Calculated properties

LaY2Al9 (C2/m), neutral Al vacancy (site 3 of 3), 36-atom cell, from the pure elements by PET-OMat-S (machine-learned potential) → formation energy 1.20 eV
Rb2GeAs2 (Ibam), neutral As vacancy, 30-atom cell, from the pure elements by GGA-PBEsol → formation energy 1.46 eV
Al8NP7 (P-4m2), neutral P interstitial, 64-atom cell, from the pure elements by r²SCAN (remark: doubtful) → formation energy 3.36 eV
SrCaPt (F-43m, #216), Vac_Pt^{×} center, 48-atom supercell, referenced to the pure elements by GGA-PBEsol → formation energy 2.18 eV
Hf4ZrSe8Te2, Zr_Hf^{×} center (site 2 of 4) in a sheet, 30-atom supercell, referenced to the pure elements by PET-OMat-S (machine-learned potential) (remark: doubtful) → formation energy -0.03 eV
K2CaSn2S4 (C2/m, #12), Ca_i^{×} center, 27-atom supercell, referenced to the pure elements by r²SCAN → formation energy -1.44 eV
ScCoSn4 (Fmmm, #69), Sc_Sn^{×} center (site 2 of 2), 24-atom supercell, referenced to the pure elements by vdW-DF2 (remark: doubtful: it includes the strain energy of another functional's geometry) → formation energy -1.21 eV
MgLa2Y (P4mm, #99), Y_La^{×} center (next to 8 La and 4 Y), 32-atom supercell, referenced to the pure elements by r²SCAN → formation energy 0.07 eV
ScNbCo4 (F-43m, #216), O_i^{×} center, 24-atom supercell, referenced to the pure elements by HSE (remark: doubtful: it includes the strain energy of another functional's geometry) → formation energy -2.25 eV
Sc3IrGa3 (C2/m, #12), Vac_Sc^{×} center (9-fold site), 42-atom supercell, referenced to the pure elements by PET-MAD-S 1.6 (machine-learned potential) → formation energy 3.45 eV
InGa5Al2N8 (C222, #21), H_i^{×} center, 32-atom supercell, referenced to the pure elements by r2SCAN+SOC (remark: doubtful: it includes the strain energy of another functional's geometry) → formation energy 3.01 eV
ZrPd2 (I4/mmm, #139), C_i^{×} center, Zr-rich environment, 27 atoms per supercell by r²SCAN → formation energy 1.14 eV
MgHfO3 (R-3, #148), Xe_i^{×} center, 70-atom supercell, referenced to the pure elements by AM05 (remark: doubtful: it includes the strain energy of another functional's geometry) → formation energy 9.99 eV
La3GeN (C2/m, #12), Vac_La^{×} center (13-fold site), 30-atom supercell, referenced to the pure elements by r²SCAN → formation energy 0.59 eV
LiCa2RuO6 (P21/c, #14), Vac_Ca^{×} center, 40-atom supercell, referenced to the pure elements by MACE-MPA-0 (machine-learned potential) → formation energy 8.03 eV
ZrPdAs (P31m), neutral As interstitial, 27-atom cell, from the pure elements by r²SCAN → formation energy 2.95 eV
PbCd2Se3 (C2/c, #15), Vac_Cd^{×} center (site 1 of 2), 36-atom supercell, referenced to the pure elements by r²SCAN → formation energy 2.08 eV
Rb2CdPb (Cmcm), neutral Rb interstitial, 32-atom cell, from the pure elements by HSE (remark: doubtful: it includes the strain energy of another functional's geometry) → formation energy 1.22 eV
MgSc6HfN8 (C2/m, #12), Li_i^{×} center, 48-atom supercell, referenced to the pure elements by PET-OMAD-S (machine-learned potential) → formation energy 2.08 eV
V2Ti2MoC5 (R3m, #160), Ti_V^{×} center (site 2 of 2), 40-atom supercell, referenced to the pure elements by GGA-PBEsol → formation energy -0.82 eV
CuIn5S4Se4 (P-42m), neutral Se-on-In antisite (next to 4 Se), 28-atom cell, from the pure elements by r2SCAN+D3(BJ)-ATM (remark: doubtful: it includes the strain energy of another functional's geometry) → formation energy 3.31 eV
La2RhNi8Al (Cmmm, #65), Vac_Ni^{×} center (next to 1 Al, 3 La, 7 Ni and 1 Rh), 36-atom supercell, referenced to the pure elements by r2SCAN+rVV10 → formation energy 0.95 eV
AlPSiS, Vac_Si^{×} center in a sheet, 48-atom supercell, referenced to the pure elements by HSE (remark: doubtful: it includes the strain energy of another functional's geometry) → formation energy 2.17 eV
Ba2ScHfO6 (Fm-3m), neutral O vacancy, 30-atom cell, from the pure elements by MACE-MPA-0 (machine-learned potential) → formation energy 0.26 eV